DFT results

IrCo5Al2 (space group Amm2), neutral Al_Co center (site 1 of 3), 32 atoms per supercell / PBEsol / density of states N(E) averaged over approximately EF ± 0.4 eV 1.243 states/eV per atom / spin polarisation in the vicinity of the Fermi level -55.95 % / total spin magnetic moment of the cell 24.31 μB / largest single-site spin moment (m_max) 1.411 μB
barium silicide (BaSi2) (space group P6/mmm), Li_Si center, 1 of 24 replaced / HSE06 / density of states N(E) averaged over approximately EF ± 0.4 eV 0.363 states/eV per atom